First-principles data

At the HSE06 level, BiSb3S6 in P21/m shows a calculated band-gap energy of 1.81 eV.

At the HSE06 level, I6 Rb2 Si1 in Fm$\bar{3}$m shows a calculated band-gap energy of 0.67 eV.